Simulation summary

Calculations on an In atom (bonded to 5 O; 2.79 Å from the defect) at interstitial H (charge -1; as a hydroxyl; nearest metals In at 2.7 Å, In at 2.8 Å, Ga at 3.2 Å, In at 3.5 Å and Zn at 3.5 Å) in a-InGaZnO4 obtained at a quenching rate of 270 K ps⁻¹ with r²SCAN (remark: such values missed their lab check, which had only other elements; a learned potential made the glass; it may ionize in a larger cell; metals trap two of the electrons, and in HSE06 such forms are almost never as stable as charge +1) yield a nuclear quadrupole interaction constant C_Q(¹¹⁵In) of -174 MHz and an EFG asymmetry parameter η of 0.24.
Calculations on gaseous TiH2 with PBE0-D3(BJ) yield a magnitude of the dipole moment of 3.08 D, a highest occupied molecular orbital eigenvalue, ε_HOMO of -5.61 eV, a calculated energy difference between the LUMO and the HOMO of 3.78 eV, a zero-point vibrational energy (ZPVE) of 22.5 kJ/mol, a S⦵(298 K) of 227 J/(mol K) and a calculated harmonic wavenumber of the strongest IR absorption band of 1592 1/cm.
Calculations on the O atom (of those within 4 Å) whose 1s level changes most at an O vacancy (charge +2) in amorphous In-Zn oxide (In:Zn = 1:5) with r2SCAN ΔSCF (remark: not checked against measurements; a learned potential made the glass; some sites include a lasting rearrangement of the glass) yield a 1σ spread of the O 1s core-level binding-energy shift over 8 sites of 0.51 eV.
Calculations on the gas-phase reaction ZrCl4 + H2S → ZrCl3(SH) + HCl with transition-state theory on r2SCAN-D4//PBE0-D3(BJ) (remark: not checked against measurements; the saddle lies below the separated products; the barrier from the reactants' complex may be much higher) yield a log10 k_eff (s⁻¹) per molecule at 100 Pa co-reactant pressure and 200 °C of -2.4, a log10 k_eff (s⁻¹) per molecule at 100 Pa co-reactant pressure and 300 °C of -1.4 and a log10 k_eff (s⁻¹) per molecule at 100 Pa co-reactant pressure and 400 °C of -0.7.
With ωB97X-D3(BJ), we obtain for PtCl2(CO) + SiH4 → PtH(SiH3)Cl2(CO) (gas phase, oxidative addition) a Hirshfeld stockholder charge of the first reactant's platinum atom of 0.41 e, a reacting Si-H bond distance in reactant 2 of 1.48 Å, a MBO(Si–H) for the reacting bond in the second reactant of 0.96 and a Hirshfeld charge on Si in the second reactant of 0.29 e.
With r2SCAN ΔSCF on r2SCAN+rVV10 geometries, we obtain for an F atom (bonded to Si of the surface; F-surface Si 1.58 Å; one of 2 alike) of reacted NF3 (split into N (on Si) and 3 × F (on Si)) on Si(100)-(2×1), with one Cl on each dimer atom (coverage 0.85 per nm²) (remark: other products may be lower) a F 1s core-electron binding energy (CEBE) from the adsorbate-free substrate's vacuum level on a scale anchored to one measured line of 691.83 eV.
With rev-vdW-DF2, we obtain for a stack of α-In2Se3 (fourfold side up), α-In2Se3 (fourfold side down) and α-In2Se3 (fourfold side down) (bottom to top) in AcBbA BcCaB CaAbC stacking (sites lettered from the bottom, anions in capitals) (remark: not checked against measurements; rough, as the gap is nearly or fully closed) a distance between neighboring atomic planes at the interface of layers 1 and 2 from the bottom of 3.022 Å and a distance between neighboring atomic planes at the interface of layers 2 and 3 from the bottom of 2.904 Å.
Calculations on a Ga atom (bonded to 4 O at 1.86 to 1.89 Å) in a-In–Ga–Zn–O with cation ratio In:Ga:Zn = 1:3:2 (quenched structure 7, no defects) with LAK on r2SCAN geometries (remark: such values missed their lab check; a learned potential made the glass) yield a ⁷¹Ga quadrupolar coupling constant C_Q of -11.7 MHz.
With r2SCAN+rVV10, we obtain for the reaction ethanedithiol → C2H5S2* + H* (by S-H scission; ethanedithiol = 1,2-ethanedithiol) on clean Cu(111) surface (slab cell with a surface area of 0.88 nm²) a dTS(S–H) of the bond cleaved in the reaction of 1.76 Å, a lower bound on the saddle-point imaginary frequency of 681 1/cm and a ZPE correction to ETS (reference: separated reactants) of -0.14 eV.
With rev-vdW-DF2, we obtain for Cl loss from SiCl2N(C(CH3)(NCH(CH3)2))(CH(CH3)2)* to give SiClN(C(CH3)(NCH(CH3)2))(CH(CH3)2)* + Cl* on CoSi(100) (Co/Si-terminated) (remark: this method missed its lab check) an activation barrier relative to the adsorbed reactant of 0.47 eV.
Calculations on an O atom (bonded to 4 In; 2.54 Å from the defect) at an O vacancy (charge +2; the missing O was bonded to 3 In and 1 Zn; nearest metals In at 2.1 Å, In at 2.2 Å, Zn at 2.3 Å, In at 2.7 Å and Zn at 3.2 Å) in amorphous In-Zn oxide (In:Zn = 2:1) with HSE06 on r2SCAN geometries (remark: such values missed their lab check; a learned potential made the glass; includes a lasting rearrangement of the glass) yield a nuclear quadrupole coupling constant C_Q of ¹⁷O of -2.54 MHz.
Calculations on 4H-SiC (P63mc) with P on 1.56% of the Si sites (7.6×10²⁰ cm⁻³) (periodic array of neutral dopants, site beside 4 C (quasi-cubic), at the undoped r2SCAN lattice, site symmetry 3m, no spin-orbit coupling) with TASK on r2SCAN geometries (remark: not checked against measurements; another form is close in energy, and other methods may prefer it) yield a valence-band shift ΔEv relative to the undoped crystal, aligned at the host cores of -0.023 eV, a band-unfolding weight of the VBM state of 98 %, a percentage contribution of phosphorus to the valence band maximum (VBM) of 0.3 %, a CBM shift upon doping, with host-core alignment of -0.059 eV, a retained spectral weight at the conduction band minimum (CBM) of 97 % and a fraction of the conduction band edge state on phosphorus of 2.8 %.
Calculations on the reaction Ga* + F* + C2H6(g) → Ga(C2H5)* + HF(g) at a top Ga atom (originally bonded to 3 F and 2 O) on fluorine-passivated β-Ga2O3(010) with 11.6 fluorine atoms per nm² (A = 1.37 nm² per surface cell) with ωB97M-V//r2SCAN+rVV10 (remark: not checked against measurements; the surface is metastable, as it has a lower form) yield a reaction energy of ligand uptake of 1.00 eV.
With ωB97X-D3(BJ), we obtain for gaseous TeCl2⁻ (doublet, anion of: tellurium dichloride) a zero-point energy of 0.036 eV.
With r2SCAN+rVV10, we obtain for Sr:ZrO2 in the antipolar Pbca phase, 3.12 cation% Sr, with compensating V_O on 1.56% of O sites (on a (111) polar-phase template at 0% epitaxial strain, in its own energetically favored orientation, one Zr31SrO63 quasirandom configuration) a volume per cation site of 34.07 Å^3 and an average in-plane stress (positive = tensile, negative = compressive) of 1.1 GPa.
Calculations on an O vacancy near the interface of Al2O3 on Al0.25Ga0.75N(0001) (1.1 Å into the amorphous Al2O3 from interface 2, the N face, (000-1), of Al0.25Ga0.75N against Al2O3, at a site bonded to 3 Al) with r²SCAN (remark: one site in one model; the defect moves or rebonds away from this site; not converged with the cell's size; the same calculation in HSE06 missed its lab check) yield an effective correlation energy U_eff at charge state -1 of 0.40 eV.
With HSE06, we obtain for an N atom (bonded to 1 Al at 1.91 Å and 3 Ga at 1.95 to 1.96 Å; 3.9 Å from the defect's centre; 3.5 Å into the Al0.25Ga0.75N from the interface at the Ga face (0001) of GaN) at interstitial H (charge -1; 2.3 Å into the Al0.25Ga0.75N from the interface at the Ga face (0001) of GaN) in a stack of pseudomorphic Al0.25Ga0.75N layer on a GaN(0001) substrate (remark: one small model of the interface; the alloy is an ordered stand-in) a ground-state IAO charge of N of -0.91 e.
With ωB97M-V//ωB97X-D3(BJ), we obtain for the gas-phase dissociation SiF(OMe)2⁺ → SiF(OMe)⁺ + OCH3 (remark: not checked against measurements) a dissociation energy (T = 0 K) of 5.37 eV.
With ωB97M-V/SMD//B3LYP-D4, we obtain for the second transition state in the aqueous cleavage of the Si-Si bond of Si(SiH3)(CH3)(OH)-SiH3 (a cluster model of silicon with carbon) by HF2⁻ (3 further explicit waters, etchant at 1 mol/L, associative path; at this point: Si-Si breaks) a Si–Si(leaving group) Wiberg bond index of 0.21, an intrinsic atomic orbital (IAO) charge on the Si center of 1.38 e and an IAO charge on the leaving Si of -0.23 e.
Calculations on the aqueous Si(OH)3-OSiH3 + H3PO4 + H3O⁺ reaction (Si–O cleavage, SiO2 cluster model) (with 3 extra water molecules treated explicitly, 1 mol L⁻¹ preassembled etchant, via an associative pathway) with PBE0-D3(BJ)/SMD//B3LYP-D4 (remark: this method missed its lab check) yield a Gibbs energy change ΔG for forming the prereaction complex from the separated reactants at 25 °C of 4.7 kJ/mol, a Gibbs free energy of the first transition state (Si-O bond formation and 2 H transfers) relative to the separated reactants at 25 °C of 61.1 kJ/mol, a Gibbs free energy at 25 °C of adduct intermediate Int1 referenced to the infinitely separated reactants of 46.5 kJ/mol, a TS2 free energy referenced to the free reactants (H-transfer step, T = 25 °C) of 66.8 kJ/mol, a G_rel of intermediate 2 (adduct, 25 °C, reference: reactants at infinite separation) of 59.4 kJ/mol and a relative Gibbs energy of TS3 (Si-O scission and H transfer, 25 °C, separated reactants = 0) of 63.5 kJ/mol.
Calculations on P at the Σ3 (111)[1-10] symmetric tilt grain boundary in bcc Mo (interstitial, 2.91 solute atoms per nm²) with PBEsol + Landauer transport (remark: the same calculation in r2SCAN missed its lab check on pure metals' clean boundaries; may not be converged) yield a ΔγGB (specific resistance change from the clean GB) of 0.076 fΩ m², an AR of 0.849 fΩ m², an average electron reflection coefficient of 51.5 % and an area-normalised Landauer conductance, G/A of 0.6069 ×10¹⁵ S/m².
With harmonic transition-state theory on rev-vdW-DF2, we obtain for the CCHCH2CCCH2CH2CO* + O* → CCHCHCCCH2CH2CO* + OH* step on the (211) surface of Ir (remark: this method missed its lab check on barriers) a base-10 logarithm of the per-site forward rate constant in s⁻¹ at 200 °C and unit coverages of 0.1, a base-10 logarithm of the per-site forward rate constant in s⁻¹ at 300 °C and unit coverages of 2.3, a base-10 logarithm of the per-site forward rate constant in s⁻¹ at 400 °C and unit coverages of 3.9 and a log10 of the reverse rate constant in s⁻¹ at 300 °C, per site at unit coverages of -0.8.
With harmonic transition-state theory on optB88-vdW//rev-vdW-DF2, we obtain for the reaction Co(tmeda)Cl2* → Co(CH3N(CH3)CH2CHN(CH3)CH3)Cl2* + H* on Al/Co-terminated CoAl(110) (tmeda: tetramethylethylenediamine) (remark: the same calculation in rev-vdW-DF2 missed its lab check on barriers) a log10 of the forward rate coefficient in s⁻¹ at 200 °C of -6.3, a log10 of the forward rate coefficient in s⁻¹ at 300 °C of -3.2, a log10 of the forward rate coefficient in s⁻¹ at 400 °C of -1.0, a log10 of the reverse rate constant in s⁻¹ at 300 °C, per site at unit coverages of -8.7 and a log10 of the reactive uptake coefficient per gas-surface collision at T = 300 °C of -4.7.
Calculations on (benzene)(1,3-cyclohexadiene)ruthenium adsorbed on a full inhibitor layer of aniline (bound by aniline → C6H6N* + ½ H2; 4.5 per nm²) on TiN (100), bare (at a gas pressure of 10 Pa, in a 1.78 nm² simulation cell) with transition-state theory on optB88-vdW//r2SCAN+rVV10 (remark: not checked against measurements; with estimated vibrations) yield a log10(θ) at adsorption-desorption equilibrium for the intact molecule, 250 °C, reactions ignored of -8.1.
With ωB97M-V/SMD//B3LYP-D4, we obtain for the aqueous cleavage of the Ge-Ge bond of Ge(GeH3)(OH)2-GeH3 (a cluster model of germanium) by HF with H3O⁺ (with 3 extra water molecules treated explicitly, 1 mol L⁻¹ preassembled etchant, via an associative pathway) (remark: this method missed its lab check) a ΔE_elec of the reactant complex vs. separated reactants of -61.5 kJ/mol, a ΔE_elec of TS1 (Ge–F formation, 2 H transfers) vs. separated reactants of -36.0 kJ/mol, a ΔEel (separated reactants → INT1 adduct) of -71.2 kJ/mol, an electronic energy of the second transition state relative to the separated reactants (Ge-Ge breaks and 2 H transfers) of 65.6 kJ/mol, an electronic energy of the bond-cleaved second intermediate (new substituent at the center) measured from the reactants at infinite separation of 63.7 kJ/mol and a ΔEel for separated reactants → TS3 (2 H transferred) of 71.2 kJ/mol.
With r²SCAN, we obtain for Ni diffusion via vacancies in Re (rhenium) (P63/mmc, No. 194) (replacing rhenium, with a rhenium-site vacancy as its partner) (remark: not checked against measurements) an activation energy for migration within the (001) plane of 1.94 eV, an upper bound on the migration barrier for three-dimensional diffusion of 2.04 eV, a peak energy of the highest impurity–vacancy exchange step, measured from the most strongly bound impurity–vacancy pair of 1.94 eV and a solute–vacancy binding enthalpy at 0 K (positive when the pair is bound) of 0.10 eV.
With B2GP-PLYP-D3(BJ)//ωB97X-D3(BJ), we obtain for the gas-phase dissociation InMe2Cl → InMeCl + CH3 (remark: not checked against measurements) a D_0 of 2.59 eV.
Calculations on hydrolysis of the Si–O bond in the SiO2 cluster model SiF3-OSiH3 by H2O in aqueous solution (competing associative path, not the lowest found, 3 extra explicit waters, pure water) with DLPNO-CCSD(T)/CBS//B3LYP-D4 plus ωB97M-V/SMD solvation (remark: this method missed its lab check) yield a largest free energy barrier at 25 °C measured from the reactants or any preceding minimum of 38.5 kJ/mol.
Calculations on the gas-phase ion-pair formation e⁻ + TiF4(py) → TiF3(py)⁺ + F⁻ + e⁻ (py: pyridine) with PBE0-D3(BJ)//ωB97X-D3(BJ) (remark: not checked against measurements) yield a reaction threshold energy from thermochemistry at 0 K of 8.56 eV.
Calculations on gaseous Si(GeH3)(OMe)3 (name: (germyl)trimethoxysilane) with B2GP-PLYP-D3(BJ)//ωB97X-D3(BJ) (remark: not checked against measurements) yield a first vertical ionization energy of 9.60 eV and an adiabatic IE of 8.42 eV.
With scalar-relativistic ωB97M-V, we obtain for the isolated neutral N–Ir diatomic system (lowest electronic state found, classical scattering, repulsive part of the potential, vs. center-of-mass energy) (remark: not checked against measurements) a σMT(E = 100 eV) of 2.61 Å², a σMT(E = 300 eV) of 1.67 Å², a σMT(E = 1000 eV) of 0.883 Å² and a σMT(E = 3000 eV) of 0.422 Å².
With ωB97M-V//ωB97X-D3(BJ), we obtain for the gas-phase reaction Hf(CH3)2Cp2 + cyclo[NHSiH2NHSiH2] → Hf(cyclo[NSiH2NHSiH2])(CH3)Cp2 + CH4 (second reactant: a molecular model of a silazane ring of two Si; surface modeled: silicon nitride) (remark: not checked against measurements; a structure keeps a stray imaginary mode) a ΔH_rxn at 298 K of -138.1 kJ/mol, a free enthalpy of reaction ΔrG at 100 °C and 1 bar of -123.8 kJ/mol, a free enthalpy of reaction ΔrG at 200 °C and 1 bar of -119.0 kJ/mol, a free enthalpy of reaction ΔrG at 300 °C and 1 bar of -114.0 kJ/mol and a free enthalpy of reaction ΔrG at 400 °C and 1 bar of -108.7 kJ/mol.